When the (110) surface of SrHfPd2 (space group P4/mmm) (7.2 Å film) is calculated with DFT-r2SCAN, the work function Φ is 2.9 eV.
When the (001) surface of IrPt (space group I41/amd) (15.5 Å film) is calculated with DFT (LDA), the work function Φ is 6.0 eV.
When LaRh2Si2(100) (space group I4/mmm) (t_film = 8.2 Å) is calculated with DFT-r2SCAN, the work function Φ is 4.0 eV.
When PtAg3(010) (space group C2/m) (t_film = 4.2 Å) is calculated with DFT-r2SCAN, the work function Φ is 4.3 eV.
We ran DFT-PBEsol on Sc4Co(101) (space group I4/m) (t_film = 8.9 Å) and found that its work function Φ is 3.0 eV.
When TaRh3(0001) (space group P63/mmc) (t_film = 19.9 Å) is calculated with BEEF-vdW, the work function Φ is 5.1 eV.
We ran DFT-HSE06 on MgPtPdAl(110) (space group F-43m) (t_film = 17.4 Å) and found that its work function Φ is 4.4 eV.
We ran DFT-r2SCAN on AuInBi(11-20) (space group P3m1) (t_film = 9.4 Å) and found that its work function Φ is 4.2 eV.
We ran DFT-r2SCAN on the (10-10) surface of Ca3IrAl3Si2 (space group P-62m) (5.9 Å film) and found that its work function Φ is 3.3 eV.
When the (010) surface of Sc5BiSe4 (space group Immm) (8.3 Å film) is calculated with r²SCAN+SOC, the work function Φ is 3.1 eV.
When the (10-10) surface of Zr3PtNi2Zn3 (space group P-62m) (12.0 Å film) is calculated with HISS, the work function Φ is 3.8 eV.
When the (100) surface of AuAsTe (space group C2/m) (11.5 Å film) is calculated with DFT-PBEsol (remark: doubtful), the work function Φ is 4.5 eV.
We ran DFT-PBEsol on gallium(II) oxide(110) (space group Imm2) (t_film = 8.6 Å) and found that its work function Φ is 5.1 eV.
We ran DFT-r2SCAN on TiRhSi(100) (space group Pnma) (t_film = 12.4 Å) and found that its work function Φ is 3.4 eV.
We ran DFT-PBEsol on CrIr(101) (space group P4/mmm) (t_film = 8.6 Å) and found that its work function Φ is 5.2 eV.
When TiIrGe(001) (space group Pnma) (t_film = 3.7 Å) is calculated with DFT-PBEsol, the work function Φ is 3.7 eV.
When CaYRh2(110) (space group P4/mmm) (t_film = 4.8 Å) is calculated with DFT-PBEsol, the work function Φ is 3.2 eV.
We ran DFT-HSE06 on LaZn2In(001) (space group Pmma) (t_film = 15.3 Å) and found that its work function Φ is 3.5 eV.
When ZnAl3(010) (space group C2/m) (t_film = 4.2 Å) is calculated with DFT (LDA), the work function Φ is 4.4 eV.
We ran DFT (LDA) on a (100) film of Mg4CuZn (about 13 Å thick, with In for the outermost Mg) and found that its work function Φ is 4.4 eV.
When ScNiP(001) (space group Pnma) (t_film = 10.5 Å) is calculated with DFT-HSE06, the work function Φ is 2.7 eV.
When a 2D slab of TaSn3SSe7 (space group Pm) (2-layer slab) is calculated with DFT-r2SCAN, the work function Φ is 5.4 eV.
We ran HSE12s on TaIrSi(001) (space group Pnma) (t_film = 14.5 Å) and found that its work function Φ is 4.5 eV.
When Mg4Pd5Au(110) (space group P4/mmm) (t_film = 6.8 Å) is calculated with DFT-r2SCAN, the work function Φ is 4.3 eV.
When BaLaPd2P2(11-20) (space group P-3m1) (t_film = 4.2 Å) is calculated with DFT-HSE06, the work function Φ is 3.1 eV.
We ran HISS on Y2PtIn(110) (space group P4/mmm) (t_film = 7.5 Å) and found that its work function Φ is 3.6 eV.
When the (10-10) surface of YNi2Ge (space group P63/mmc) (3.5 Å film) is calculated with DFT-HSE06, the work function Φ is 3.3 eV.
When TiRh6Al5(010) (space group Cmmm) (t_film = 12.6 Å) is calculated with DFT-PBEsol, the work function Φ is 5.0 eV.
We ran DFT-r2SCAN on BaPdGeSi2(100) (space group I4mm) (t_film = 4.4 Å) and found that its work function Φ is 3.5 eV.
When Nb6Mo5Mn(001) (space group Immm) (t_film = 6.7 Å) is calculated with WC, the work function Φ is 4.3 eV.
We ran r²SCAN+rVV10 on PdNi2Sn4(110) (space group C2/m) (t_film = 3.9 Å) and found that its work function Φ is 4.6 eV.
When a (101)-oriented slab of Th2Ge (roughly 12 Å in thickness, outermost Ge sites occupied by Zn) is calculated with SG4, the work function Φ is 3.1 eV.